Simulation summary

Crystal; Space group; System; Functional; Remark; Result
amorphous Al2O3 with 7.2×10¹⁴ OH/cm²; -; "reaction Mo(cht)(CO)3 → Mo(cht)(CO)2* + CO (Mo(cht)(CO)3 = tricarbonyl(cycloheptatriene)molybdenum) at a full inhibitor layer of acetylacetone (enol) (bound by Hacac + OH* → C5H7O2* + H2O; 3.6 per nm²), 10 Pa gas pressure, 1.11 nm² cell"; transition-state theory on HSE06-D3(BJ)//r2SCAN+rVV10; "not checked against measurements; a surface atom is drawn up, over an unknown barrier; an unconfirmed saddle; one patch of a glass that a learned potential made; the slab has a lower form; with estimated vibrations"; "log10(r_net / s⁻¹) per site at 150 °C, competing reactions neglected -28.3; log10(r_net / s⁻¹) per site at 250 °C, competing reactions neglected -23.3; log10(r_net / s⁻¹) per site at 350 °C, competing reactions neglected -19.9"
SiClF* ⟶ SiCl* + F* at the Si-terminated (011) facet of RhSi (MnP structure type, lattice constants b < a < c); -; -; optB88-vdW//rev-vdW-DF2; the same calculation in rev-vdW-DF2 missed its lab check; activation energy from the adsorbed reactant 0.45 eV
the product complex of the gas-phase ligand exchange TaI5 + AlH3 → TaHI4 + AlH2I; -; singlet; ωB97X-D3(BJ); -; "Ta–I distance (bond broken in the reaction) 4.76 Å; Mayer bond order (MBO) of the Ta–I bond cleaved during the reaction 0.02; Al–H distance (bond broken in the reaction) 2.12 Å; Mayer bond order (MBO) of the Al–H bond cleaved during the reaction 0.11; Ta-H bond distance (bond that forms during the reaction) 1.76 Å; Mayer bond index of the Ta-H bond that the reaction creates 0.80"
near-interface oxygen vacancy in a-HfO2/a-In3GaZn2O8; -; a-HfO2 side, 4.3 Å from interface 2, site with 3 Hf nearest neighbors; DFT-r2SCAN; "one site in one model; shallow levels aren't counted; a lower structure may be missing"; stable defect charge from VBM to CBM of amorphous In3GaZn2O8 2 e
gas-phase dissociation MoMeF5 → MoF5 + CH3; -; -; PBE0-D3(BJ)//ωB97X-D3(BJ); not checked against measurements; bond dissociation energy at 0 K 1.03 eV
one Mn atom on free-standing monolayer 1H-MoTe2 with one Mo vacancy; -; at the transition state for passing through; r2SCAN+rVV10; -; "distance from the sheet's mid-plane 3.44 Å; QB(Mn) 0.70 e; minimum Mn–Te distance 2.62 Å; E_def of the sheet 0.53 eV"
zinc blende Si0.5Ge0.5; -; substitutional niobium on the silicon site, ordered compound, not a random alloy, M_tot(q = 0) = 1 μB, M_tot(q = -1) = 2 μB; DFT-HSE06; such values missed their lab check; "structural relaxation energy of the q = 0 state from the atomic positions of the q = -1 state 0.03 eV; HR factor, q = 0, starting at the q = -1 geometry 1.7; effective phonon frequency ħΩ for charge state 0 in the 0/-1 configuration coordinate diagram 19 meV; structural relaxation energy of the q = -1 state from the atomic positions of the q = 0 state 0.03 eV; HR factor, q = -1, starting at the q = 0 geometry 1.7; effective phonon frequency ħΩ for charge state -1 in the 0/-1 configuration coordinate diagram 19 meV"
amorphous Ga-Zn oxide (Ga:Zn = 2:1); -; O atom (bonded to 3 Ga at 1.85 to 2.01 Å), defect-free, quenched sample 1; HSE06 on r2SCAN geometries; "such values missed their lab check; a learned potential made the glass"; ¹⁷O C_Q 4.97 MHz
ZrO2 (zirconium dioxide); No. 29; substitutional chromium on the zirconium site; DD-RSH-CAM; "less sure for a partly filled d or f shell; a charge may not be stable; this method missed its lab check"; "trap level Et − Ev (1+/0) 1.61 eV; trap depth Ec − Et (1+/0) 4.86 eV; trap level Et − Ev (0/1-) 1.63 eV; trap depth Ec − Et (0/1-) 4.84 eV"
clean Pt(111) surface; -; tetrakis(ethylmethylamido)hafnium adsorbed, 1.07 nm² of surface per supercell; optB88-vdW//r2SCAN+rVV10; "not checked against measurements; crowded by its periodic images; its electronic state is in doubt"; molecular adsorption energy (negative if bound) -3.65 eV
F on O's site in a stack of amorphous HfO2 and amorphous SiO2 between TiN(001) electrodes with 1.7 more O per nm²; -; 2.1 Å from the electrode's outer plane at interface 1 (with the amorphous HfO2), at a site bonded to 2 Hf + 1 Ti, 8.6×10¹³ per cm²; DFT-PBEsol; "one site in one model; not checked against measurements"; defect formation energy for electrons exchanged with the electrode Fermi level, with respect to F2 and O2 molecules 0.31 eV
Bi substituting for Ga in free-standing monolayer GaSe; -; -; DFT-HSE06; such sites, shapes and spins missed their lab check; "N_↑ − N_↓ (q = +2) 0.0 μ_B; nearest-neighbour Bi–Se distance in charge state +2 2.65 Å; net Bader charge of Bi in the +2 charge state 0.88 e; N_↑ − N_↓ (q = +1) 1 μ_B; nearest-neighbour Bi–Se distance in charge state +1 2.71 Å; net Bader charge of Bi in the +1 charge state 0.79 e"
the reaction AlH3Cl* + TiCl3* → TiHCl3* + AlH2Cl* on Al-terminated Al3Ti(110); -; -; harmonic transition-state theory on rev-vdW-DF2; "this method missed its lab check on barriers; the saddle is only one stage's, and another may be higher; DFT didn't follow the whole path"; "log10(kf/s⁻¹) at 200 °C, per site at unit coverages 6.9; log10(kf/s⁻¹) at 300 °C, per site at unit coverages 7.9; log10(kf/s⁻¹) at 400 °C, per site at unit coverages 8.6; common logarithm of the rate constant of the back reaction in s⁻¹ per site, at 300 °C and unit coverages 4.5"
adsorbed aluminum cluster of 2 atoms on clean NiAl(110); -; lowest-lying isomer found, unreacted with the support; r2SCAN+rVV10; this method missed its lab check; "average adatom–adatom binding energy per atom of the cluster, isolated-adatom reference (positive = attractive) 0.18 eV; E_(N−1) + E1 − EN (adsorbed clusters and isolated adatom) 0.37 eV; E_f/atom, referenced to the bulk metal 0.09 eV; average binding energy per atom of the supported cluster, free-atom reference (positive = bound) 3.65 eV"
LaF3(0001); -; reaction LaI3* → La vacancy + LaI3(g) at a top La atom (originally bonded to 9 F), 1.33 nm² cell; RPBE//r2SCAN+rVV10; not checked against measurements; energy change on desorption of the etch product 2.85 eV
amorphous In-Ga-O with In:Ga = 3:1; -; O atom (bonded to 4 In at 2.11 to 2.26 Å), sample 1, generated by quenching, no defect introduced; LAK on r2SCAN geometries; "such values missed their lab check; a learned potential made the glass"; ¹⁷O C_Q -2.71 MHz
CH3CH(ads) → CH3(ads) + CH(ads) on Ru(10-15); -; -; rev-vdW-DF2; -; "d(C–C) at the saddle point for the bond being cleaved 1.96 Å; absolute value of the transition-state imaginary frequency, frozen slab 520 cm-1; q_ads(TS), net Bader charge -0.47 e; ZPE(TS) − ZPE(reactant state) -0.08 eV"
thermal atomic layer deposition of MoSi2 on the Si-terminated (10-11) surface of hexagonal MoSi2 using MoF5 followed by SiH3Cl; -; doses: 10 Pa for 2 s then 100 Pa for 10 s, with 5 s purges; a mean-field microkinetic model on r2SCAN+rVV10//rev-vdW-DF2 (worse than guessing on published processes); "this model missed its lab check; some by-products' volatility is assumed; saturation is unsure, as dense layers rebuild the surface; self-limited growth; the amount may depend on the film's assumed reach"; "net Mo loading per cycle at T = 400 °C 8.9 atoms/nm²; net Si loading per cycle at T = 400 °C 18 atoms/nm²"
OH-terminated a-WO3 (4.1 OH/nm²) as a model for tungsten native oxide; -; reaction O-H* + Si(nPr)(OMe)3 → O-Si(nPr)(OMe)2* + MeOH (Si(nPr)(OMe)3 = trimethoxy(propyl)silane), 1.46 nm² of surface per supercell; r2SCAN+rVV10; "not checked against measurements; one patch of a glass that a learned potential made"; "ΔE_rxn (separated reactants → adsorbed products) -1.75 eV; ΔE_rxn (separated reactants → separated products) -0.79 eV; annealed-surface reaction energy, separated reactants to separated products -0.96 eV; desorption energy E_des of the gas-phase product 0.96 eV"
β-silicon carbide; -; substitutional silver on the carbon site; G0W0 from r2SCAN + r2SCAN relaxation energies; "less sure for a partly filled d or f shell; not converged with the cell's size; not checked against measurements"; trap level Et − Ev (2+/1+) 1.71 eV
glassy Zr2Al2O7; -; reaction Al-O + NH3 → Al-NH2 + H-O of one molecule with one Al-O bond, local environment of one typical 1.96 Å bond: 5 O around the attacked Al, 1 Al and 2 Zr around the leaving O, whose remaining bonds make 102° and 139° with that bond; rev-vdW-DF2 on r2SCAN+rVV10 geometries; "not checked against measurements; a learned potential made the glass; other bonds change too; the search is unsure in glasses with a metal"; encounter complex energy relative to the infinitely separated molecule and glass 1.32 eV
the aqueous cleavage of the Si-Si bond of SiH(NH2)2-SiH3 (a cluster model of silicon-rich nitride) by HF2⁻; -; 3 further explicit waters, etchant at 1 mol/L, associative path; DLPNO-CCSD(T)/CBS//B3LYP-D4 plus ωB97M-V/SMD solvation; this method missed its lab check; "ΔG(isolated reactants → H-transfer TS4) at 25 °C 0.7 kJ/mol; G(product complex) − G(separated reactants) at 25 °C -130.4 kJ/mol"
dried a-SiO2 with strained, exposed Si sites and 1.4 free OH/nm²; -; reaction SnCl4 → SnCl3* + Cl*, 10 Pa gas pressure, 1.45 nm² cell; transition-state theory on optB88-vdW//r2SCAN+rVV10; "r2SCAN+rVV10 missed its lab check on sticking probabilities; an unconfirmed saddle; one patch of a glass that a learned potential made; the slab has a lower form; with estimated vibrations"; log10 of the surface reaction rate constant relative to the adsorbed state, k in s⁻¹, T = 250 °C 7.2
magnesium aluminum oxide spinel; No. 227; substitutional boron on the oxygen site; r2SCAN with HSE06 band edges; the host's gap may be too narrow; "trap level Et − Ev (0/1-) 5.47 eV; trap depth Ec − Et (0/1-) 1.71 eV; trap level Et − Ev (1-/2-) 6.28 eV; trap depth Ec − Et (1-/2-) 0.91 eV"
hydroxylated rutile SnO2(110), with 4.7 terminal OH and 4.7 bridging OH per nm²; -; 1.29 nm² cell; r2SCAN+rVV10; sensitive to the slab's thickness; "HOMO level of the slab's upper half relative to vacuum -7.49 eV; E_LUMO − E_vac for the upper half of the slab -5.21 eV"
RuAl; Pm-3m; -; DFT-r2SCAN; "not checked against measurements; uses lower magnetic states in which it wasn't relaxed"; "Schottky formation energy per f.u. (isolated vacancies) 4.89 eV; E_f of an antisite pair at infinite separation 1.92 eV; EFP(Ru) for a non-interacting vacancy and interstitial 6.75 eV; EFP(Al) for a non-interacting vacancy and interstitial 8.88 eV"
cyclo[CH(SiH3)CHCHCHCH]* → cyclo[CH(SiH2)CHCHCHCH]* + H* on Co/Si-terminated CoSi(100); -; -; RPBE//rev-vdW-DF2; "the barrier may be too low, as DFT didn't follow the whole path; it probably has a faster way to split"; "activation energy from the adsorbed reactant 0.17 eV; transition-state energy relative to the gas-phase reactant -0.56 eV"
Os (osmium); No. 194; ruthenium diffusion by exchange with a vacancy, substitutional on the Os site, paired with V_Os; RPBE on r2SCAN geometries; the same calculation in r2SCAN missed its lab check on differences between solutes; "activation energy of diffusion with equilibrium vacancies 6.04 eV; activation energy for diffusion with a frozen-in vacancy concentration 2.96 eV"
clean W(110) surface; -; "reaction ZrCl4 → ZrCl3* + Cl* at a full inhibitor layer of (dimethylamino)trimethylsilane (bound by SiMe3(NMe2) → SiC5H14N* + ½ H2; 2.0 per nm²), 1.48 nm² of surface per supercell"; r2SCAN+rVV10; "an unconfirmed saddle; the inhibitors move aside, over an unknown barrier"; "Zr–Cl distance of the forming or breaking bond in the activated complex 3.30 Å; Zr–W distance of the forming or breaking bond in the activated complex 3.69 Å; Cl–W distance of the forming or breaking bond in the activated complex 2.57 Å"
non-crystalline InGaZnO4; -; "O atom (bonded to 2 In, 1 Ga and 1 Zn; 3.12 Å from the defect) at an O vacancy (charge 0; the missing O was bonded to 1 In, 1 Ga and 1 Zn; nearest metals Ga at 1.7 Å, Zn at 1.8 Å, In at 2.4 Å, Zn at 3.2 Å and In at 3.4 Å)"; HSE06 on r2SCAN geometries; "such values missed their lab check; a learned potential made the glass"; ¹⁷O C_Q -2.76 MHz
first intermediate in the aqueous cleavage of the Ge-Ge bond of GeF3-GeH3 (a cluster model of germanium) by HF2⁻; -; "3 further explicit waters, etchant at 1 mol/L, associative path; at this point: adduct"; B3LYP-D4/C-PCM; -; Ge–Ge(leaving group) distance 2.441 Å
aminated monoclinic HfO2(001), with 3.8 bridging NH2 and 3.8 bridging OH per nm²; -; reaction NH2* + aniline → NHPh* + NH3, 1.06 nm² cell; r2SCAN+rVV10; "not checked against measurements; the slab has a lower form"; "ΔE_rxn (separated reactants → adsorbed products) -0.23 eV; ΔE_rxn (separated reactants → separated products) 0.11 eV; desorption energy E_des of the gas-phase product 0.34 eV"